{"compound": "amorphous phase of In-Ga-Zn-O with 1:1:4 cation stoichiometry", "system": "O atom (bonded to 1 Ga and 3 Zn; 3.06 Å from the defect) at interstitial H (charge -1; as H on metal; nearest metals Zn at 1.6 Å, Zn at 1.8 Å, Zn at 2.7 Å, Zn at 3.0 Å and Ga at 3.1 Å)", "method": "DFT (r2SCAN)", "remark": "not checked against measurements; a learned potential made the glass; usually not the lowest form at this charge; without the cell's charged background, about 0.2 eV higher per unit of positive charge; with the core hole its sign may differ", "initial-state O 1s binding-energy shift (relative to its element's mean in the defect-free film) [eV]": -0.06, "initial-state O 1s binding-energy shift (relative to the same atom without the defect) [eV]": 0.08}
{"compound": "amorphous Ga2O3", "system": "O atom (bonded to 3 Ga; 3.43 Å from the defect) at an O vacancy holding two H (charge +2; as one H on metal and a hydroxyl; the missing O was bonded to 3 Ga; nearest metals Ga at 1.7 Å, Ga at 2.1 Å, Ga at 2.9 Å, Ga at 3.3 Å and Ga at 3.4 Å)", "method": "DFT (r2SCAN)", "remark": "not checked against measurements; a learned potential made the glass; without the cell's charged background, about 0.2 eV higher per unit of positive charge; with the core hole its sign may differ", "initial-state O 1s binding-energy shift (relative to its element's mean in the defect-free film) [eV]": 0.62, "initial-state O 1s binding-energy shift (relative to the same atom without the defect) [eV]": 0.22}
{"compound": "amorphous In-Zn oxide (In:Zn = 1:2)", "system": "O atom (bonded to 2 In and 2 Zn; 2.88 Å from the defect) at interstitial H (charge -1; as H on metal; nearest metals Zn at 1.8 Å, In at 2.0 Å, Zn at 2.8 Å, Zn at 3.0 Å and In at 3.0 Å)", "method": "DFT (r2SCAN)", "remark": "not checked against measurements; a learned potential made the glass; usually not the lowest form at this charge; without the cell's charged background, about 0.2 eV higher per unit of positive charge; with the core hole its sign may differ", "initial-state O 1s binding-energy shift (relative to its element's mean in the defect-free film) [eV]": 0.00, "initial-state O 1s binding-energy shift (relative to the same atom without the defect) [eV]": -0.22}
{"compound": "amorphous In-Ga-Zn oxide (In:Ga:Zn = 2:1:2)", "system": "O atom (neighbours Ga at 1.82 Å (which has 4 O), Zn at 2.01 Å (4 O), In at 2.28 Å (5 O), In at 2.46 Å (6 O); 3.28 Å from the defect) at an O vacancy (charge +2; the missing O was bonded to 3 In; nearest metals In at 2.3 Å, In at 2.4 Å, In at 2.5 Å, Zn at 3.2 Å and In at 3.4 Å)", "method": "DFT (r2SCAN)", "remark": "not checked against measurements; a learned potential made the glass; includes a lasting rearrangement of the glass; without the cell's charged background, about 0.2 eV higher per unit of positive charge; with the core hole its sign may differ", "initial-state O 1s binding-energy shift (relative to its element's mean in the defect-free film) [eV]": 0.34, "initial-state O 1s binding-energy shift (relative to the same atom without the defect) [eV]": 0.81}
{"compound": "amorphous phase of In-Ga-Zn-O with 3:1:1 cation stoichiometry", "system": "O atom (bonded to 2 In and 2 Ga; 3.38 Å from the defect) at an O vacancy (charge +2; the missing O was bonded to 2 In and 1 Ga; nearest metals Ga at 1.7 Å, In at 2.1 Å, In at 2.3 Å, In at 3.2 Å and Ga at 3.3 Å)", "method": "DFT (r2SCAN)", "remark": "not checked against measurements; a learned potential made the glass; without the cell's charged background, about 0.2 eV higher per unit of positive charge; with the core hole its sign may differ", "initial-state O 1s binding-energy shift (relative to its element's mean in the defect-free film) [eV]": 0.19, "initial-state O 1s binding-energy shift (relative to the same atom without the defect) [eV]": -0.07}
{"compound": "amorphous In-Ga-Zn oxide (In:Ga:Zn = 1:4:1)", "system": "O atom (bonded to 2 Ga and 1 Zn; 2.81 Å from the defect) at an O vacancy with one H 3.1 Å away (charge -1; as H on metal; the missing O was bonded to 3 Ga; the metals nearest to the vacant site are Ga at 1.6 Å, Ga at 2.3 Å, Ga at 2.6 Å, Ga at 3.0 Å and Zn at 3.2 Å)", "method": "DFT (r2SCAN)", "remark": "not checked against measurements; a learned potential made the glass; it may ionize in a larger cell; metals trap two of the electrons, and in HSE06 such forms are almost never as stable as charge +1; includes a lasting rearrangement of the glass; without the cell's charged background, about 0.2 eV higher per unit of positive charge; with the core hole its sign may differ", "initial-state O 1s binding-energy shift (relative to its element's mean in the defect-free film) [eV]": 0.43, "initial-state O 1s binding-energy shift (relative to the same atom without the defect) [eV]": 0.18}
{"compound": "amorphous phase of In-Ga-Zn-O with 2:3:1 cation stoichiometry", "system": "O atom (bonded to 2 Ga; 3.41 Å from the defect) at interstitial H (charge -1; as a hydroxyl; nearest metals Ga at 2.5 Å, In at 2.7 Å, In at 2.8 Å, In at 3.0 Å and Ga at 3.0 Å)", "method": "DFT (r2SCAN)", "remark": "not checked against measurements; a learned potential made the glass; it may ionize in a larger cell; metals trap two of the electrons, and in HSE06 such forms are almost never as stable as charge +1; without the cell's charged background, about 0.2 eV higher per unit of positive charge; with the core hole its sign may differ", "initial-state O 1s binding-energy shift (relative to its element's mean in the defect-free film) [eV]": -0.49, "initial-state O 1s binding-energy shift (relative to the same atom without the defect) [eV]": 0.14}
{"compound": "amorphous In-Zn oxide (In:Zn = 1:3)", "system": "O atom (bonded to 2 In and 2 Zn; 3.18 Å from the defect) at an O vacancy with one H 3.4 Å away (charge -1; as H on metal; the missing O was bonded to 3 In and 1 Zn; the metals nearest to the vacant site are In at 1.7 Å, Zn at 2.0 Å, Zn at 2.2 Å, Zn at 2.7 Å and Zn at 3.0 Å)", "method": "DFT (r2SCAN)", "remark": "not checked against measurements; a learned potential made the glass; it may ionize in a larger cell; metals trap two of the electrons, and in HSE06 such forms are almost never as stable as charge +1; without the cell's charged background, about 0.2 eV higher per unit of positive charge; with the core hole its sign may differ", "initial-state O 1s binding-energy shift (relative to its element's mean in the defect-free film) [eV]": 0.49, "initial-state O 1s binding-energy shift (relative to the same atom without the defect) [eV]": 0.27}
{"compound": "a-In-Zn-O (cation ratio In:Zn = 1:5)", "system": "O atom (bonded to 1 In and 3 Zn; 3.39 Å from the defect) at interstitial H (charge -1; as H on metal; nearest metals Zn at 1.6 Å, Zn at 1.7 Å, Zn at 2.4 Å, Zn at 2.5 Å and In at 3.1 Å)", "method": "DFT (r2SCAN)", "remark": "not checked against measurements; a learned potential made the glass; usually not the lowest form at this charge; without the cell's charged background, about 0.2 eV higher per unit of positive charge; with the core hole its sign may differ", "initial-state O 1s binding-energy shift (relative to its element's mean in the defect-free film) [eV]": 0.28, "initial-state O 1s binding-energy shift (relative to the same atom without the defect) [eV]": -0.08}
{"compound": "amorphous phase of In-Ga-Zn-O with 2:1:3 cation stoichiometry", "system": "O atom (bonded to 1 Ga and 3 Zn; 3.48 Å from the defect) at an O vacancy (charge 0; the missing O was bonded to 2 In and 1 Zn; nearest metals Zn at 1.3 Å, In at 2.1 Å, In at 2.2 Å, Ga at 2.9 Å and Ga at 3.0 Å)", "method": "DFT (r2SCAN)", "remark": "not checked against measurements; a learned potential made the glass; with the core hole its sign may differ", "initial-state O 1s binding-energy shift (relative to its element's mean in the defect-free film) [eV]": 0.50, "initial-state O 1s binding-energy shift (relative to the same atom without the defect) [eV]": -0.07}
{"compound": "am-InGaZnO₄", "system": "O atom (bonded to 2 Ga and 1 Zn; to 1 In, 2 Ga and 1 Zn without the defect; 2.75 Å from the defect) at an O vacancy holding one H (charge -1; as H on metal; the missing O was bonded to 1 In, 1 Ga and 1 Zn; nearest metals Zn at 1.7 Å, In at 1.9 Å, Ga at 2.3 Å, Ga at 2.6 Å and Ga at 3.1 Å)", "method": "DFT (r2SCAN)", "remark": "not checked against measurements; a learned potential made the glass; it may ionize in a larger cell; metals trap two of the electrons, and in HSE06 such forms are almost never as stable as charge +1; without the cell's charged background, about 0.2 eV higher per unit of positive charge; with the core hole its sign may differ", "initial-state O 1s binding-energy shift (relative to its element's mean in the defect-free film) [eV]": -0.13, "initial-state O 1s binding-energy shift (relative to the same atom without the defect) [eV]": 0.05}
{"compound": "amorphous In-Ga-Zn oxide (In:Ga:Zn = 4:1:1)", "system": "O atom (bonded to 1 In, 1 Ga and 2 Zn; 3.61 Å from the defect) at an O vacancy holding one H (charge -1; as H on metal; the missing O was bonded to 2 In, 1 Ga and 1 Zn; nearest metals In at 1.7 Å, Ga at 1.8 Å, Zn at 2.3 Å, In at 2.5 Å and Zn at 3.8 Å)", "method": "DFT (r2SCAN)", "remark": "not checked against measurements; a learned potential made the glass; metals trap two of the electrons, and in HSE06 such forms are almost never as stable as charge +1; without the cell's charged background, about 0.2 eV higher per unit of positive charge; with the core hole its sign may differ", "initial-state O 1s binding-energy shift (relative to its element's mean in the defect-free film) [eV]": 0.01, "initial-state O 1s binding-energy shift (relative to the same atom without the defect) [eV]": 0.09}
{"compound": "amorphous In-Ga-Zn oxide (In:Ga:Zn = 10:1:1)", "system": "O atom (bonded to 3 In and 1 Ga; 3.28 Å from the defect) at an O vacancy (charge +2; the missing O was bonded to 4 In; nearest metals In at 2.3 Å, In at 2.5 Å, In at 2.5 Å, In at 3.1 Å and In at 3.6 Å)", "method": "DFT (r2SCAN)", "remark": "not checked against measurements; a learned potential made the glass; without the cell's charged background, about 0.2 eV higher per unit of positive charge; with the core hole its sign may differ", "initial-state O 1s binding-energy shift (relative to its element's mean in the defect-free film) [eV]": 0.38, "initial-state O 1s binding-energy shift (relative to the same atom without the defect) [eV]": 0.03}
{"compound": "a-Ga-Zn-O (cation ratio Ga:Zn = 1:5)", "system": "O atom (bonded to 4 Zn; 3.80 Å from the defect) at interstitial H (charge +1; as a hydroxyl; nearest metals Zn at 2.4 Å, Zn at 2.4 Å, Zn at 2.5 Å, Zn at 2.6 Å and Zn at 2.8 Å)", "method": "DFT (r2SCAN)", "remark": "not checked against measurements; a learned potential made the glass; includes a lasting rearrangement of the glass; without the cell's charged background, about 0.2 eV higher per unit of positive charge; with the core hole its sign may differ", "initial-state O 1s binding-energy shift (relative to its element's mean in the defect-free film) [eV]": 0.52, "initial-state O 1s binding-energy shift (relative to the same atom without the defect) [eV]": 0.19}
{"compound": "am-In₂O₃", "system": "O atom (bonded to 3 In; 3.14 Å from the defect) at interstitial H (charge +1; as a hydroxyl; nearest metals In at 2.6 Å, In at 2.7 Å, In at 2.8 Å, In at 2.9 Å and In at 2.9 Å)", "method": "DFT (r2SCAN)", "remark": "not checked against measurements; a learned potential made the glass; without the cell's charged background, about 0.2 eV higher per unit of positive charge; with the core hole its sign may differ", "initial-state O 1s binding-energy shift (relative to its element's mean in the defect-free film) [eV]": -0.08, "initial-state O 1s binding-energy shift (relative to the same atom without the defect) [eV]": 0.06}
{"compound": "a-In-Ga-O (cation ratio In:Ga = 1:2)", "system": "O atom (bonded to 2 In and 1 Ga; 2.34 Å from the defect) at an O vacancy holding one H (charge -1; as H on metal; the missing O was bonded to 1 In and 2 Ga; nearest metals Ga at 1.5 Å, In at 1.6 Å, Ga at 2.3 Å, Ga at 3.3 Å and In at 3.4 Å)", "method": "DFT (r2SCAN)", "remark": "not checked against measurements; a learned potential made the glass; metals trap two of the electrons, and in HSE06 such forms are almost never as stable as charge +1; without the cell's charged background, about 0.2 eV higher per unit of positive charge; with the core hole its sign may differ", "initial-state O 1s binding-energy shift (relative to its element's mean in the defect-free film) [eV]": -0.23, "initial-state O 1s binding-energy shift (relative to the same atom without the defect) [eV]": 0.07}